| formula | space group | system | method | remark | result |
|---|---|---|---|---|---|
| free pair of neutral sodium and sulfur atoms | - | state: lowest found, energy reference: free atoms | scalar-relativistic PBE0 | not checked against measurements | interatomic potential energy U(r) at r = 0.125 Å 9073.1 eV; interatomic potential energy U(r) at r = 0.15 Å 6688.3 eV; interatomic potential energy U(r) at r = 0.2 Å 3938.1 eV; interatomic potential energy U(r) at r = 0.25 Å 2476.6 eV; interatomic potential energy U(r) at r = 0.3 Å 1647.2 eV; interatomic potential energy U(r) at r = 0.35 Å 1154.7 eV |
| MeSH adsorbed on amorphous Al2O3 with 7.2 OH per nm² | - | molecular adsorbate, areal density 0.90 nm⁻² | rev-vdW-DF2//r2SCAN+rVV10 | not checked against measurements; one small patch, and a learned potential made the glass; the surface is metastable, as it has a lower form | E_slab+ads − E_slab − E_ads,free -0.73 eV |
| InP | - | arsenic interstitial defect (Asᵢ) | DD-RSH-CAM | a lower state may be missing; a further charge may be stable; the guest may have taken a host atom's site; this method missed its lab check | lowest charge state that is stable 0.00 e |
| (101) surface of α-cristobalite SiO₂ with a single-silanol density of 4.9 nm⁻² | - | O atom (in C9H21HfO3; bonded to C and Hf; accepting an H bond from O; one of 3 alike) of the adsorbed product of the step O-H* + Hf(OiPr)4 → O-Hf(OiPr)3* + iPrOH, adsorbed at a surface density of 0.61 × 10¹⁴ per cm² | r2SCAN ΔSCF on r2SCAN+rVV10 geometries | not checked against measurements; the product may have lower forms | core-level O 1s binding-energy shift (relative to O bonded to C and Hf in gaseous Hf(OiPr)4) 0.27 eV; initial-state part of the O 1s shift (relative to O bonded to C and Hf in gaseous Hf(OiPr)4) 0.90 eV; final-state (screening) part of the O 1s shift (relative to O bonded to C and Hf in gaseous Hf(OiPr)4) -0.63 eV |
| amorphous In-Ga-Zn oxide (In:Ga:Zn = 1:2:1) | - | In atom (bonded to 6 O; 3.81 Å from the defect) at an O vacancy holding one H (charge +1; as H on metal; the missing O was bonded to 1 In, 2 Ga and 1 Zn; nearest metals Ga at 1.8 Å, In at 2.0 Å, Ga at 2.5 Å, Zn at 2.6 Å and Ga at 3.7 Å) | r²SCAN | such values missed their lab check, which had only other elements; a learned potential made the glass | C_Q (e²qQ/h) of ¹¹⁵In -112 MHz; asymmetry parameter of the nuclear quadrupole interaction 0.81 |
| clean Ru(0001) surface | - | reaction HfCp(NMe2)3 → C11H22HfN3* + H* (by C-H scission; HfCp(NMe2)3 = (cyclopentadienyl)tris(dimethylamido)hafnium) at a full inhibitor layer of methanethiol (bound by MeSH → CH3S* + ½ H2; 6.3 per nm²), less one molecule per cell,, 1.57 nm² supercell, gas pressure 10 Pa | transition-state theory on r2SCAN+rVV10 | not checked against measurements; the inhibitors move aside, over an unknown barrier; with estimated vibrations | Arrhenius activation energy for reaction from the adsorbed state (250 °C) 0.54 eV; log10(A / s⁻¹) for the reaction from the adsorbed state at 250 °C 8.4; log10 of the forward rate constant from the adsorbed state (s⁻¹) at 250 °C 3.2; log10 of the reverse rate constant in s⁻¹ at 250 °C 7.8; log10 γ (γ = reaction probability per collision) at 250 °C -9.5 |
| gaseous MoMeCl | - | name: chloro(methyl)molybdenum | ωB97M-V without VV10//ωB97X-D3(BJ) | not checked against measurements | isotropic static electronic polarizability 11.5 Å^3 |
| amorphous ternary oxide containing indium and gallium in a mole ratio of 2 to 1 | - | 108 O atoms, quenched sample no. 1, free of defects | HSE06 on r2SCAN geometries | such values missed their lab check; a learned potential made the glass | mean absolute C_Q(¹⁷O) (all sites) 4.07 MHz; magnitude of the ¹⁷O quadrupole coupling constant C_Q averaged over the 60 atoms with 3 metal nearest neighbors 5.12 MHz; magnitude of the ¹⁷O quadrupole coupling constant C_Q averaged over the 48 atoms with 4 metal nearest neighbors 2.76 MHz |
| amorphous HfO2 on amorphous SiO2 | - | Si atom (bonded to 4 O at 1.61 to 1.64 Å; 5.6 Å from the defect's centre; 5.3 Å into the amorphous SiO2 from the interface) at interstitial H (charge -1; 3.0 Å into the amorphous SiO2 from the interface) in a stack | HSE06 ΔSCF | atoms' shifts narrowly missed their lab check; one small model of the interface; includes a wider rearrangement of the stack; the frozen core made Si's shifts 12% too large in test molecules | Si 2p chemical shift relative to the same atom in the absence of the defect -0.01 eV |
| reactant complex of the gas-phase reaction Ru(cyclo[CHCHCHCHN])(EtCp) + Si(NH2)4 → Ru(EtCp)(NH2) + Si(NH2)3(cyclo[NCHCHCHCH]) | - | singlet; second reactant: a molecular model of an amino group; surface modeled: silicon nitride | ωB97M-V//ωB97X-D3(BJ) | not checked against measurements | H(298 K) − ΣH(free reactants, 298 K) -27.8 kJ mol⁻¹ |
| rutile-type TiO₂ with 2 substitutional Al on the Ti sublattice and 1 vacancy on the O sublattice per 8-formula-unit cell | - | (101) epilayer commensurately strained on MoO₂, most stable atomic arrangement identified, sp. gr. P1, crystallographic axes of ideal rutile | DFT-LDA | not checked against measurements; undoped rutile TiO2 comes out much too soft; includes local shifts around the defects | site-averaged Ti polar displacement δ_a 0.070 Å; site-averaged Ti polar displacement δ_b 0.075 Å; average c-axis polar displacement of titanium atoms 0.043 Å |
| clean W(110) surface | - | reaction HfCp(NMe2)3 → Hf(C5H5)(NMe2)2* + NMe2* (HfCp(NMe2)3 = (cyclopentadienyl)tris(dimethylamido)hafnium) at a full inhibitor layer of octylphosphonic acid (bound by OctPO3H2 → PC8H18O3* + ½ H2; 5.4 per nm²), less one molecule per cell,, 1.48 nm² supercell, gas pressure 10 Pa | transition-state theory on rev-vdW-DF2//r2SCAN+rVV10 | not checked against measurements; a surface atom is drawn up, over an unknown barrier; from a constrained structure, not a true saddle; the inhibitors move aside, over an unknown barrier; the reference layer relaxed to a lower form; with estimated vibrations | log10 of the forward rate constant from the adsorbed state (s⁻¹) at 250 °C -82.8 |
| additional copper atom in the amorphous Na₂Si₂O₅ matrix | - | charge state 0, averaged over the lowest-energy site in each cell | r²SCAN | a learned potential made the glass; charge or spin leaves the guest in some cells | electrons lost by Cu according to Bader charge analysis 0.25 e; net spin moment 1 Bohr magnetons |
| third transition state in the aqueous cleavage of the Si-O bond of Si(OSiH3)2(OH)-OSiH3 (a cluster model of SiO2) by HF with HCl | - | 3 further explicit waters, etchant at 1 mol/L, its parts already together, associative path; at this point: H transfer | B3LYP-D4/C-PCM | a structure keeps a stray imaginary mode | silicon–oxygen separation along the bond to the leaving group 1.867 Å; abs(ν_imag) 414 1/cm |
| decomposition of surface-bound CH₂NH₂ to CH₂NH* and H* on Ru/Si-terminated CsCl-type RuSi (110) | - | - | RPBE//rev-vdW-DF2 | - | transition-state energy relative to the adsorbed reactant 1.33 eV |
| the gas-phase dissociative ionization e⁻ + CoBr(CO)3 → CoBr(CO)2 + CO⁺ + 2 e⁻ | - | - | PBE0-D3(BJ)//ωB97X-D3(BJ) | not checked against measurements; a ground state's spin is unsure | thermochemical onset at 0 K 14.97 eV |
| amorphous In-Zn oxide (In:Zn = 5:1) | - | O atom (bonded to 3 In and 1 Zn; 3.64 Å from the defect) at an O vacancy (charge 0; the missing O was bonded to 4 In; nearest metals In at 2.0 Å, In at 2.1 Å, In at 2.3 Å, In at 2.4 Å and In at 3.5 Å) | LAK on r2SCAN geometries | such values missed their lab check; a learned potential made the glass; it may ionize in a larger cell | ¹⁷O C_Q -2.25 MHz |
| H-covered Ge(001)-2×1 doped with a single Ga atom at the first atom's dimer-partner site | - | reaction H* + H* → H2(g) (recombinative desorption) at neighbouring atoms of two dimers in one row (Ge-H and Ge-H), no H on Ga, 2.56 nm² surface cell | r2SCAN+rVV10 | - | TS distance between the two H atoms that become bonded 0.94 Å; transition-state interatomic distance of the Ge–H bond broken in the reaction, smaller of two values 1.93 Å; TS bond length of the longer of the two Ge–H bonds that are cleaved 1.93 Å; lower bound on the TS imaginary frequency 233 1/cm |
| rutile TiO2 with 4 Sc for Ti and 4 Sb for Ti in 8 formula units | - | lowest arrangement found, stress-free, space group Cmmm, the ideal rutile cell's axes a ≤ b | r2SCAN+rVV10 | this method missed its lab check; undoped rutile TiO2 comes out much too soft | soft-mode frequency along the a axis 255 1/cm; soft-mode frequency along the b axis 255 1/cm; soft-mode frequency along the c axis 399 1/cm; fraction of the a-axis ionic permittivity due to the soft mode 0.41; relative contribution of the soft mode to the lattice dielectric constant along b 0.41; fractional soft-mode contribution to ε_ion along c 0.95 |
| COOH(a) → CO₂(a) + H(a) on the Si-terminated (101̄2) face of NbSi₂ | - | - | harmonic transition-state theory on optB88-vdW//rev-vdW-DF2 | the same calculation in rev-vdW-DF2 missed its lab check on barriers | base-10 logarithm of the forward reaction rate constant in s⁻¹ at 200 °C 6.8; base-10 logarithm of the forward reaction rate constant in s⁻¹ at 300 °C 7.9; base-10 logarithm of the forward reaction rate constant in s⁻¹ at 400 °C 8.7 |
| monoclinic TaNi₃ | - | r2SCAN-optimized geometry with lattice parameters a < b < c | LAK + Boltzmann transport with a constant relaxation time | the same calculation in r2SCAN missed its lab check on Hall coefficients for a constant mean free path; the mean Hall coefficient's sign depends on the scattering that is assumed; so anisotropic that a polycrystal's value can lie far from the mean | 295 K ordinary Hall coeff. (low field, avg. over directions, − for electrons, + for holes) 3.13 ×10⁻¹⁰ m³/C |
| O–Si bond cleavage in adsorbed SiO, leaving O* and Si*, on tetragonal MoSi₂(112) with Si termination | - | - | harmonic transition-state theory on RPBE//rev-vdW-DF2 | the surface itself rearranges | base-10 logarithm of the forward reaction rate constant in s⁻¹ at 200 °C 2.5; base-10 logarithm of the forward reaction rate constant in s⁻¹ at 300 °C 4.3; base-10 logarithm of the forward reaction rate constant in s⁻¹ at 400 °C 5.5 |
| free-standing (001) slab of polar orthorhombic (Pca21) ZrO₂ with 6 cation layers | - | polar axis [001], (1×2) surface cell of 53 Å² with 1 × (F⁻ adsorbed on the P+ surface, F substituted for O on the P− surface) | LDA on r2SCAN+rVV10 geometries | not checked against measurements; includes the effect of the field from its faces' net charge; rough, as the bare film leaves this phase | energy change ΔE on adding charges to the faces of the bare film by uptake of HF and loss of H₂O (per pair, negative when favoured) -2.926 eV |
| AlAs | - | cobalt interstitial defect (Coᵢ) | G0W0 from r2SCAN + r2SCAN relaxation energies | a lower state may be missing; less sure for a partly filled d or f shell; a charge may not be stable; not converged with the cell's size; not checked against measurements | (0/−) charge transition level above the VBM 2.20 eV |
| gas-phase CrO⁺ production via e⁻ + CrO(OH) → CrO⁺ + OH + 2e⁻ | - | - | CCSD(T)//ωB97X-D3(BJ) | not checked against measurements; some of this molecule's thresholds have a large triples correction; spin-contaminated | thermochemical onset at 0 K 12.94 eV |
| tetragonal BaTiO₃ with Al replacing Ti at the 180° domain wall on (100) | - | coherently strained on SrTiO₃, defect in the -1 charge state at (0.5, 0.5, 0.5) of the non-polar reference cell, areal defect density on the wall 1/65 Å⁻² | LDA on r2SCAN+rVV10 geometries | not checked against measurements; uncorrected for its images' field, which can attract the wall | E_b to the domain wall (positive if attractive) 0.011 eV; magnitude of ΔE between the domains on either side of the wall 0.001 eV |
| free pair of neutral sodium and tin atoms | - | lowest electronic state found, unrestricted calculation | scalar-relativistic Hartree-Fock | unlike r2SCAN's | twice the total spin projection (2S_z) at 0.9 Å 3; twice the total spin projection (2S_z) at 1 Å 3 |
| La₆Ge₃I₅ | C2/m, #12 | crystal structure from r²SCAN, cell edges b, c, a in order of increasing length | r2SCAN + spin-orbit coupling | without dispersion, so weakly bound layers or chains may lie too far apart | average Fermi velocity 4.30 ×10⁵ m/s |
| adsorbed CF₂CCHC(CF₂)OH on Al-terminated θ-CuAl₂(001) | - | - | optB88-vdW//rev-vdW-DF2 | the same calculation in rev-vdW-DF2 missed its lab check; some starts fell apart, so it may be short-lived | chemisorption or physisorption energy (negative if bound) -3.47 eV; formation energy relative to H₂O(g), CH₄(g), HF(g) and H₂(g) 7.68 eV |
| the reaction CH3I* → CH3* + I* on Al/Rh-terminated RhAl(110) | - | - | r2SCAN+rVV10//rev-vdW-DF2 | not checked against measurements | reaction energy with each species adsorbed separately -1.43 eV |
| reaction Mo((CH3)3CN)2(NH)* → Mo((CH3)3CN)2N* + H* on Mo/N-terminated β-Mo2N(001) | - | - | harmonic transition-state theory on r2SCAN+rVV10//rev-vdW-DF2 | the same calculation in rev-vdW-DF2 missed its lab check on barriers; the program warned about an electronic state | base-10 logarithm of the forward reaction rate constant in s⁻¹ at 200 °C 1.8; base-10 logarithm of the forward reaction rate constant in s⁻¹ at 300 °C 3.8; base-10 logarithm of the forward reaction rate constant in s⁻¹ at 400 °C 5.2; log10 of the reverse rate coefficient in s⁻¹ per surface site at 300 °C, for unit coverages of the reacting species 4.5 |
| Rh_6 cluster on the clean Ti-terminated TiN(111) surface | - | minimum-energy configuration found, non-reacted with the surface | r2SCAN+rVV10 | this method missed its lab check; a larger cell may hold a lower, longer shape; the slab's magnetism may be an artefact | formation energy per atom with respect to bulk metal -0.63 eV; energy released per atom on forming the adsorbed cluster from free gas-phase atoms (positive if exothermic) 6.42 eV; dissociation energy into adsorbed 4-atom and 2-atom clusters 0.46 eV; dissociation energy into adsorbed 3-atom and 3-atom clusters 0.49 eV |